{"compound": "quartz (SiO2)", "space_group": "P3221", "system": "As_Si-N_O pair, charge +1, spin 1/2, about C1 symmetry, nucleus: O with 1 Si at 1.67 Å and 1 As at 1.68 Å, 2.78 Å from the atom with the most spin", "method": "HSE", "oxygen-17 hyperfine interaction tensor eigenvalue closest to zero [MHz]": 2.39, "principal component of A(¹⁷O) with the second-largest magnitude [MHz]": 2.90, "¹⁷O A-tensor eigenvalue of largest magnitude [MHz]": -9.00, "core-polarization contribution to the ¹⁷O isotropic hyperfine coupling constant [MHz]": 2.69}
{"compound": "m-HfO2", "system": "Cr_Hf, charge +2, spin 1, about C1 symmetry, nucleus: O with 1 Cr at 1.65 Å and 2 Hf at 2.30 to 2.81 Å, 1.65 Å from the atom with the most spin", "method": "HSE", "remark": "a lower, rearranged state exists", "oxygen-17 hyperfine interaction tensor eigenvalue closest to zero [MHz]": -1.15, "principal component of A(¹⁷O) with the second-largest magnitude [MHz]": -11.9, "¹⁷O A-tensor eigenvalue of largest magnitude [MHz]": 13.6, "core-polarization contribution to the ¹⁷O isotropic hyperfine coupling constant [MHz]": -7.96}